* Cu2Au2Ag (#15): HSE electronic density of states near the Fermi level (within about 0.4 eV) 0.221 states/eV per atom, largest normal-mode wavenumber at the simulation cell's Brillouin-zone center 195.1 1/cm, E_mix (ref. Au4Ag and Cu4Ag, both Immm) -45.41 meV/atom
* Hf2CuSn (#123): SevenNet-l3i5 (machine-learned potential) min. optical phonon freq. at Γ (imag. as negative) 50.35 1/cm
* ScB2 (#191), lattice fixed to that of AlB2: GGA-PBEsol average nearest-neighbour interatomic distance 1.948 Å, average nearest-neighbor distance at the 12-coordinate Sc site 2.381 Å
* Ca3ZnSn2 (#123): HSE electronic density of states near the Fermi level (within about 0.2 eV) 0.315 states/eV per atom
* InAl5AsSb5 (P3m1), at 1.5 GPa: PET-OMat-S+D3(BJ) (machine-learned potential) (remark: without LO-TO splitting) top zone-centre optical mode 370 1/cm
* RaSrPd2O6 (#156): r2SCAN+D3(BJ) static εr 15.3
* CoPS (#31), +2% strain applied along the [100] axis: MS-PBEl calculated VBM–CBM gap 0.74 eV [experimental value: unstrained CoPS (pyrite-type derivative, tetragonal): band gap 0.4 eV (298 K)]
* In3GaN4 (#6): r²SCAN average nearest-neighbor distance at the 4-coordinate N site 2.113 Å
* BaLa2TiO6 (#146): r²SCAN electron band mass 3.03 m0
* Sr2PdPtGe6 (#38): r2SCAN+SOC (remark: doubtful: it includes the strain energy of another functional's geometry) ΔEf -0.60 eV/atom
* Ag5Al (#123), -1.5% strain applied along the [100] axis: r2SCAN+rVV10 calculated VBM–CBM gap 0.00 eV
* Ca2AgZn (#123): r2SCAN+SOC electronic density of states near the Fermi level (within about 0.2 eV) 0.727 states/eV per atom
* CsCdTlCl6 (#149): r²SCAN min. optical phonon freq. at Γ (imag. as negative) 44.63 1/cm
* K2NaLiSSe (Pmm2), +1% biaxial strain in the (100) plane: r²SCAN maximum distance from K to its first-shell neighbors 3.502 Å, relative change in the (100) interplanar spacing -0.631 %
* La2C (#164), lattice fixed to that of Y2C: HSE calculated VBM–CBM gap 0.00 eV
* Be3HgTe4 (P-43m), -3% biaxial strain in the (110) plane: MGGAC calculated lowest direct band-gap energy E_dir 1.590 eV